We ran DFT (r2SCAN) on Nb (Im-3m) (at 3 GPa) and found that its electron-phonon coupling constant λ is 1.548 and its electrons' mean free path at 300 K is 2.495 nm. As measured, Nb (Im-3m) at ambient pressure has an electron–phonon coupling constant of 0.97 (by McMillan's formula, from Tc with mu* = 0.13).
We ran DFT (r2SCAN) on B2 RuZr and found that its electron-phonon coupling constant λ is 0.158 and its electrons' mean free path at 300 K is 35.29 nm.